Computed values

crystal & case & functional & remark & intrinsic coercive field from the path's steepest slope (forward) [MV/cm] & intrinsic coercive field from the path's steepest slope (backward) [MV/cm] \\
\hline
Y-doped polar orthorhombic ZrO2 (Pca2₁) with Y on 6.25% of cation sites and charge-compensating vacancies on 1.56% of O sites & biaxially strained (-1%) (001) film, single Zr30Y2O63 SQS, coherent polarization reversal through the tetragonal structure & DFT-PBEsol & the same calculation in r2SCAN+rVV10 missed its lab check; real films switch at far lower fields & 7.3 & 5.2 \\
polar o-phase of HfO2 (Pca2₁) & (011) orientation, -1% biaxial strain, uniform P reversal, polar ↔ spacer layer exchange & r2SCAN+rVV10 & this method missed its lab check; real films switch at far lower fields & 19.4 & 19.5 \\
polar o-HfO2 co-doped on the cation sublattice with Sc (3.12%) and Nb (3.12%) & fully relaxed, one Hf30ScNbO64 SQS, uniform shift-across (SA) switching path through Pbcm, O passing through the cation planes & DFT-PBEsol & the same calculation in r2SCAN+rVV10 missed its lab check; real films switch at far lower fields & 17.7 & 17.7 \\
polar Pca2₁ phase of HfO2 with 3.12 cat.% Sc and F on 1.56% of anion sites & zero stress, one Hf31ScO63F SQS supercell, coherent switching path through the t-phase & DFT-r2SCAN & the same calculation in r2SCAN+rVV10 missed its lab check; real films switch at far lower fields & 22.4 & 20.8 \\
orthorhombic Pca2_1 ZrO2 with La and Al on 3.12% and 3.12% of the cation sites and compensating V_O on 1.56% of the O sites & zero stress, one Zr30LaAlO63 SQS supercell, coherent switching path through the t-phase & DFT (LDA) & the same calculation in r2SCAN+rVV10 missed its lab check; real films switch at far lower fields & 9.3 & 8.6 \\
Sc-doped polar orthorhombic Hf0.5Zr0.5O2 (Pca2₁) with Sc on 6.25% of cation sites and charge-compensating vacancies on 1.56% of O sites & (111) thin film, in-plane biaxial strain -1%, one Hf15Zr15Sc2O63 quasirandom supercell, homogeneous ferroelectric switching along the polar/spacer layer-exchange path & DFT-PBEsol & the same calculation in r2SCAN+rVV10 missed its lab check; real films switch at far lower fields & 11.3 & 10.1 \\
In-doped wurtzite Al0.75Sc0.25N with In on 12.5% of cation sites & zero stress, single Al30Sc12In6N48 SQS, homogeneous polarization switching via the nonpolar h-BN-like phase & DFT-PBEsol & the same calculation in r2SCAN+rVV10 missed its lab check; real films switch at far lower fields & 15.9 & 15.9 \\
Ca-doped polar orthorhombic ZrO2 (Pca2₁) with Ca on 3.12% of cation sites and charge-compensating vacancies on 1.56% of O sites & fully relaxed, one Zr31CaO63 SQS, uniform shift-across (SA) switching path through Pbcm, O passing through the cation planes & DFT-PBEsol & the same calculation in r2SCAN+rVV10 missed its lab check; real films switch at far lower fields & 15.2 & 15.3 \\